We ran DFT (r2SCAN) on Y2C2Se in C2/c, no. 15 and found that its yttrium 4d density of states at the Fermi energy per eV per yttrium atom is 0.34, its carbon 2p density of states at the Fermi energy per eV per carbon atom is 0.23 and its selenium 4p density of states at the Fermi energy per eV per selenium atom is 0.079. We ran DFT (r2SCAN) on TaPd2Ag in P4/mmm, no. 123 and found that its principal component of the electric field gradient at the tantalum site is 1.35 ×10²¹ V/m², its Ta quadrupolar asymmetry parameter ηQ is 0.00, its modulus of the tantalum nuclear quadrupole coupling e²Qq/h is 103 MHz, its highest nuclear quadrupole resonance frequency of tantalum is 22.1 MHz, its principal component of the electric field gradient at the palladium site is 0.21 ×10²¹ V/m² and its Pd quadrupolar asymmetry parameter ηQ is 0.00. We ran r²SCAN shifted to the HSE06 gap on Na3In3GeO8 in R-3m and found that its energy at which direct absorption first reaches 1 per micrometre is 4.36 eV, its calculated absorption edge offset above Eg is 0.61 eV, its energy at which direct absorption first reaches 10 per micrometre is 4.85 eV, its linear absorption coefficient (direct transitions, 589 nm) is 0.00 per μm and its limiting efficiency of a 0.5-micrometre-thick solar cell based on the direct absorption spectrum is 0.0 %. When C12H4F4I2N2 in P-1, no. 2 is calculated with r²SCAN+rVV10, the effective mass of holes in the a direction is 2.9 m_e and the hole effective mass at 2° from the normal to the ac plane is 7.1 m_e. We ran DFT (r2SCAN) on LaPd4Si2 in P42/mnm and found that its 3p orbital population per Si atom (occupied states) is 2.8 and its occupied Si 3p band centre relative to EF is -3.62 eV. We ran r²SCAN+rVV10 on ordered Hf0.5Zr0.5S2 in C2/m, no. 12 and found that its ΔEf is -1.79 eV atom⁻¹. We ran r²SCAN+U on strontium cobalt vanadate (SrCo2V2O8) in I41cd, no. 110 and found that its total magnetic moment per atom is 0.00 μB per atom. We ran r²SCAN+rVV10 on CsCe2US8 in P-1, no. 2 and found that its size of the spin moment per uranium atom with spin-orbit interaction included is 1.02 μB.